ordered Ge0.5Si0.5O2 in P-421m, no. 113, (100) surface, 4.3 Å thick
functional: DFT-PBEsol
average nearest-neighbor distance ⟨dNN⟩: 1.741 Å
slab thickness d between the centres of the outermost atoms: 4.019 Å
minimum distance between any two atoms: 1.703 Å

AlBN2 in Pmc21, (010) surface, 20.1 Å film
functional: DFT-PBE
E_vac − E_CBM: 3.10 eV

t-ZrO2, (100) surface, 5.4 Å thick
functional: PBE0@PBE
E_vac − E_CBM: 1.26 eV
experiment: ZrO2 (phase not stated): electron affinity = 2.4 eV

Ta2PdS6 in C2/m, sheet, 2 layers
functional: PBE+D3(BJ)
D(E) averaged from about 0.2 eV below to about 0.2 eV above EF: 0.146 states/eV per atom